| compound | symmetry | method | result |
|---|---|---|---|
| CsPtH₂F₈ | P1̄, #2 | r²SCAN | DOS effective mass md* of the conduction band 24 m₀; CB effective density of states at 300 K 3e+21 cm^-3; separation between the lowest conduction band and the next one of the same spin 2.94 eV; effective hole mass 8.4 m₀; DOS effective mass m*_DOS (holes) 8.4 m₀; effective valence band density of states (300 K) 6.2e+20 cm^-3 |
| Cs2K3H5 | C2/m | r²SCAN+rVV10 | DOS effective mass md* of the conduction band 0.86 m₀; CB effective density of states at 300 K 2e+19 cm^-3; energy separation to the next conduction band 0.65 eV; effective hole mass 1.8 m₀; DOS effective mass m*_DOS (holes) 2.2 m₀; effective valence band density of states (300 K) 8.2e+19 cm^-3 |
| PrScS₃ | Pnma, #62 | r²SCAN | DOS effective mass md* of the conduction band 1.7 m₀; CB effective density of states at 300 K 5.6e+19 cm^-3; energy separation to the next conduction band 0.00 eV; effective hole mass 0.69 m₀; DOS effective mass m*_DOS (holes) 0.83 m₀; effective valence band density of states (300 K) 1.9e+19 cm^-3 |
| BaLu2O4 | Pnma | r²SCAN | DOS effective mass md* of the conduction band 0.68 m₀; CB effective density of states at 300 K 1.4e+19 cm^-3; energy separation to the next conduction band 0.42 eV; effective hole mass 2.8 m₀; DOS effective mass m*_DOS (holes) 3.4 m₀; effective valence band density of states (300 K) 1.6e+20 cm^-3 |